Compound & Case & Method & Average length of the bonds undergoing the stretching vibration [angstrom] & Interatomic force constant along the bond axis, from the Cartesian Hessian [eV/Å²] & H···O hydrogen-bond length [angstrom] \\
\hline
α-cristobalite SiO2(101) with 4.9 single silanols per nm² & band of the O-H stretch of weakly hydrogen-bonded OH bonded to Si (the lower in wavenumber of 2 such; 2 modes per cell) at the reacting site before the step O-H* + SiMe3(OMe) → O-SiMe2(OMe)* + CH4, 1.6 nm² cell & r2SCAN+rVV10 & 0.968 & 47.1 & 2.30 \\